We ran PBEsol at r2SCAN's lattice on a B substitutional on Al neighboring a Zr substitutional on Al in aluminum nitride (AlN) (charge state +1, C1 symmetry) (remark: the structure may be metastable in r2SCAN; the defect has a further local mode, which wasn't calculated) and found that its interatomic distance d_B–N from the defect B, averaged over 3 adjacent N atoms is 1.646 Å.